AsNbP (space group P4/nmm, no. 129), at the lattice parameters of HfAsP | PBEsol | mean nearest-neighbor separation: 2.642 Å | ⟨d⟩ from the Nb site to its 9 NNs: 2.727 Å
Ag2BrCl (space group Cmmm), on the lattice of Na2BrCl | PBEsol | mean nearest-neighbor separation: 2.727 Å | ⟨d⟩ from the Ag site to its 4 NNs: 2.753 Å
B$_4$HfZr (space group P6/mmm, no. 191), at the lattice parameters of HfTaB$_4$ | r2SCAN | mean nearest-neighbor separation: 2.021 Å | ⟨d⟩ from the Zr site to its 12 NNs: 2.487 Å
PtRhVW (space group Pmmm, no. 47), under +1.5% shear between [100] and [001] | r2SCAN | mean nearest-neighbor separation: 2.702 Å | shortest center-to-vertex distance in the Pt coordination polyhedron: 2.702 Å | maximum distance from Pt to its first-shell neighbors: 2.746 Å